Rh₂CoAl₂ (I4/mmm) by DFT-r2SCAN → net magnetic moment μ 0.56 Bohr magnetons per atom